Calculations on a pair of neutral Ne and Br atoms in vacuum (pair energy minus the sum of the isolated-atom energies, lowest state found) with scalar-relativistic LDA (remark: not checked against measurements) yield an interatomic potential at 0.15 Å of 11552.3 eV, an interatomic potential at 0.2 Å of 6722.4 eV, an interatomic potential at 0.25 Å of 4273.8 eV, an interatomic potential at 0.3 Å of 2806.5 eV, an interatomic potential at 0.35 Å of 1906.3 eV and an interatomic potential at 0.4 Å of 1336.8 eV. Calculations on a pair of neutral Ni and Xe atoms in vacuum (pair energy minus the sum of the isolated-atom energies, lowest state found) with scalar-relativistic CCSD(T) (remark: not checked against measurements) yield an interatomic potential at 1.4 Å of 25.22 eV, an interatomic potential at 1.5 Å of 16.04 eV, an interatomic potential at 1.6 Å of 10.09 eV, an interatomic potential at 1.8 Å of 3.839 eV, an interatomic potential at 2 Å of 1.489 eV and an interatomic potential at 2.2 Å of 0.859 eV. With scalar-relativistic LDA, we obtain for a pair of neutral Li and Pt atoms in vacuum (pair energy minus the sum of the isolated-atom energies, lowest state found) (remark: not checked against measurements) an interatomic potential at 0.125 Å of 9656.5 eV, an interatomic potential at 0.15 Å of 6856.9 eV, an interatomic potential at 0.2 Å of 3785.1 eV, an interatomic potential at 0.25 Å of 2311.3 eV, an interatomic potential at 0.3 Å of 1516.4 eV and an interatomic potential at 0.35 Å of 1036.8 eV. With scalar-relativistic PBE0, we obtain for a pair of neutral Cr and Cs atoms in vacuum (pair energy minus the sum of the isolated-atom energies, lowest state found) (remark: not checked against measurements) an interatomic potential at 0.3 Å of 8233.8 eV, an interatomic potential at 0.35 Å of 5569.4 eV, an interatomic potential at 0.4 Å of 3925.6 eV, an interatomic potential at 0.45 Å of 2831.2 eV, an interatomic potential at 0.5 Å of 2045.0 eV and an interatomic potential at 0.6 Å of 1106.7 eV. With scalar-relativistic MP2, we obtain for an isolated pair of neutral Be and Co atoms (lowest electronic state found, relative to the separate atoms) (remark: not checked against measurements) an interatomic potential at 0.35 Å of 622.5 eV, an interatomic potential at 0.4 Å of 440.6 eV, an interatomic potential at 0.45 Å of 321.9 eV, an interatomic potential at 0.5 Å of 239.5 eV, an interatomic potential at 0.6 Å of 133.5 eV and an interatomic potential at 0.7 Å of 73.86 eV. With scalar-relativistic LDA, we obtain for a pair of neutral Mg and Os atoms in vacuum (pair energy minus the sum of the isolated-atom energies, lowest state found) (remark: not checked against measurements) an interatomic potential at 0.25 Å of 8618.0 eV, an interatomic potential at 0.3 Å of 5482.3 eV, an interatomic potential at 0.35 Å of 3666.5 eV, an interatomic potential at 0.4 Å of 2552.3 eV, an interatomic potential at 0.45 Å of 1823.4 eV and an interatomic potential at 0.5 Å of 1320.9 eV. Calculations on a pair of neutral Sc and In atoms in vacuum (pair energy minus the sum of the isolated-atom energies, lowest state found) with scalar-relativistic ωB97M-V (remark: not checked against measurements) yield an interatomic potential at 0.7 Å of 584.9 eV, an interatomic potential at 0.8 Å of 354.8 eV, an interatomic potential at 0.9 Å of 226.7 eV, an interatomic potential at 1 Å of 150.4 eV, an interatomic potential at 1.1 Å of 101.9 eV and an interatomic potential at 1.2 Å of 69.78 eV. With scalar-relativistic PBE0, we obtain for a pair of neutral Al and Cu atoms in vacuum (pair energy minus the sum of the isolated-atom energies, lowest state found) (remark: not checked against measurements) an interatomic potential at 0.2 Å of 7197.8 eV, an interatomic potential at 0.25 Å of 4573.5 eV, an interatomic potential at 0.3 Å of 2985.1 eV, an interatomic potential at 0.35 Å of 2019.6 eV, an interatomic potential at 0.4 Å of 1409.4 eV and an interatomic potential at 0.45 Å of 1009.3 eV. Calculations on a pair of neutral Be and Xe atoms in vacuum (pair energy minus the sum of the isolated-atom energies, lowest state found) with scalar-relativistic PBE0 (remark: not checked against measurements) yield an interatomic potential at 0.125 Å of 9842.3 eV, an interatomic potential at 0.15 Å of 7193.1 eV, an interatomic potential at 0.2 Å of 4239.2 eV, an interatomic potential at 0.25 Å of 2668.6 eV, an interatomic potential at 0.3 Å of 1767.6 eV and an interatomic potential at 0.35 Å of 1231.0 eV. With scalar-relativistic MP2, we obtain for a pair of neutral Ru and Lu atoms in vacuum (pair energy minus the sum of the isolated-atom energies, lowest state found) (remark: not checked against measurements) an interatomic potential at 0.5 Å of 3488.6 eV, an interatomic potential at 0.9 Å of 345.9 eV, an interatomic potential at 1 Å of 202.3 eV, an interatomic potential at 1.1 Å of 118.8 eV, an interatomic potential at 1.2 Å of 69.19 eV and an interatomic potential at 1.3 Å of 39.07 eV. Calculations on a pair of neutral Be and Pt atoms in vacuum (pair energy minus the sum of the isolated-atom energies, lowest state found) with scalar-relativistic MP2 (remark: not checked against measurements) yield an interatomic potential at 0.15 Å of 9049.0 eV, an interatomic potential at 0.2 Å of 4991.8 eV, an interatomic potential at 0.25 Å of 3056.0 eV, an interatomic potential at 0.3 Å of 2006.7 eV, an interatomic potential at 0.35 Å of 1367.6 eV and an interatomic potential at 0.4 Å of 954.0 eV. Calculations on a pair of neutral As and Tc atoms in vacuum (pair energy minus the sum of the isolated-atom energies, lowest state found) with scalar-relativistic Hartree-Fock (remark: not checked against measurements) yield an interatomic potential at 1.3 Å of 46.84 eV, an interatomic potential at 1.4 Å of 30.38 eV, an interatomic potential at 1.5 Å of 19.75 eV, an interatomic potential at 1.6 Å of 12.70 eV, an interatomic potential at 1.8 Å of 5.133 eV and an interatomic potential at 2 Å of 1.778 eV. Calculations on an isolated pair of neutral H and Ca atoms (lowest electronic state found, relative to the separate atoms) with scalar-relativistic MP2 (remark: not checked against measurements) yield an interatomic potential at 1.3 Å of 1.744 eV, an interatomic potential at 1.4 Å of 0.583 eV and an interatomic potential at 1.5 Å of -0.254 eV. With scalar-relativistic MP2, we obtain for a pair of neutral Ni and Ga atoms in vacuum (pair energy minus the sum of the isolated-atom energies, lowest state found) (remark: not checked against measurements) an interatomic potential at 1.1 Å of 55.41 eV, an interatomic potential at 1.2 Å of 32.86 eV and an interatomic potential at 1.3 Å of 18.21 eV. Calculations on a pair of neutral Mo and In atoms in vacuum (pair energy minus the sum of the isolated-atom energies, lowest state found) with scalar-relativistic PBE0 (remark: not checked against measurements) yield an interatomic potential at 0.35 Å of 8197.9 eV, an interatomic potential at 0.4 Å of 5620.1 eV, an interatomic potential at 0.45 Å of 4008.0 eV, an interatomic potential at 0.5 Å of 2963.5 eV, an interatomic potential at 0.6 Å of 1704.3 eV and an interatomic potential at 0.7 Å of 996.8 eV. With scalar-relativistic CCSD(T), we obtain for a pair of neutral Cl and Sb atoms in vacuum (pair energy minus the sum of the isolated-atom energies, lowest state found) (remark: not checked against measurements) an interatomic potential at 0.9 Å of 219.7 eV, an interatomic potential at 1 Å of 146.3 eV, an interatomic potential at 1.1 Å of 99.25 eV, an interatomic potential at 1.2 Å of 67.23 eV, an interatomic potential at 1.3 Å of 44.75 eV and an interatomic potential at 1.4 Å of 28.90 eV. Calculations on a pair of neutral Be and Ta atoms in vacuum (pair energy minus the sum of the isolated-atom energies, lowest state found) with scalar-relativistic PBE0 (remark: not checked against measurements; lacks spin-orbit coupling, which matters here) yield an interatomic potential at 2.2 Å of -1.211 eV. Calculations on a pair of neutral Cr and La atoms in vacuum (pair energy minus the sum of the isolated-atom energies, lowest state found) with scalar-relativistic PBE0 (remark: not checked against measurements) yield an interatomic potential at 0.7 Å of 634.9 eV, an interatomic potential at 0.8 Å of 389.5 eV, an interatomic potential at 0.9 Å of 236.8 eV, an interatomic potential at 1 Å of 144.0 eV, an interatomic potential at 1.1 Å of 89.57 eV and an interatomic potential at 1.2 Å of 56.41 eV. Calculations on a pair of neutral Rb and Y atoms in vacuum (pair energy minus the sum of the isolated-atom energies, lowest state found) with scalar-relativistic CCSD(T) (remark: not checked against measurements) yield an interatomic potential at 1 Å of 205.9 eV, an interatomic potential at 1.1 Å of 141.8 eV, an interatomic potential at 1.2 Å of 98.91 eV, an interatomic potential at 1.3 Å of 68.83 eV, an interatomic potential at 1.4 Å of 48.61 eV and an interatomic potential at 1.5 Å of 34.74 eV. Calculations on a pair of neutral V and Xe atoms in vacuum (pair energy minus the sum of the isolated-atom energies, lowest state found) with scalar-relativistic r2SCAN (remark: not checked against measurements; r2SCAN's free V atom has a configuration that isn't the lowest in CCSD(T)) yield an interatomic potential at 1 Å of 181.9 eV, an interatomic potential at 1.1 Å of 120.9 eV, an interatomic potential at 1.2 Å of 81.85 eV, an interatomic potential at 1.3 Å of 55.85 eV, an interatomic potential at 1.4 Å of 38.64 eV and an interatomic potential at 1.5 Å of 26.77 eV. With scalar-relativistic CCSD(T), we obtain for an isolated pair of neutral Al and Ga atoms (lowest electronic state found, relative to the separate atoms) (remark: not checked against measurements) an interatomic potential at 0.2 Å of 7703.6 eV, an interatomic potential at 0.25 Å of 4855.8 eV, an interatomic potential at 0.3 Å of 3176.0 eV, an interatomic potential at 0.35 Å of 2150.7 eV, an interatomic potential at 0.4 Å of 1497.6 eV and an interatomic potential at 0.45 Å of 1074.9 eV. With scalar-relativistic PBE0, we obtain for a pair of neutral Ge and Hf atoms in vacuum (pair energy minus the sum of the isolated-atom energies, lowest state found) (remark: not checked against measurements) an interatomic potential at 0.8 Å of 460.2 eV and an interatomic potential at 0.9 Å of 279.6 eV. With scalar-relativistic ωB97M-V, we obtain for a pair of neutral He and Sr atoms in vacuum (pair energy minus the sum of the isolated-atom energies, lowest state found) (remark: not checked against measurements) an interatomic potential at 1.3 Å of 8.977 eV, an interatomic potential at 1.4 Å of 6.343 eV, an interatomic potential at 1.5 Å of 4.491 eV, an interatomic potential at 1.6 Å of 3.203 eV, an interatomic potential at 1.8 Å of 1.704 eV and an interatomic potential at 2 Å of 0.996 eV. Calculations on a pair of neutral Li and Bi atoms in vacuum (pair energy minus the sum of the isolated-atom energies, lowest state found) with scalar-relativistic LDA (remark: not checked against measurements) yield an interatomic potential at 0.4 Å of 810.0 eV, an interatomic potential at 0.45 Å of 588.6 eV, an interatomic potential at 0.5 Å of 438.9 eV and an interatomic potential at 0.6 Å of 259.3 eV.